Y3LuW4N12 (C2) was studied in DFT-HSE06, where its formation energy referenced to the C2/c phases of YWN3 and LuWN3 equals -4.162 meV atom⁻¹.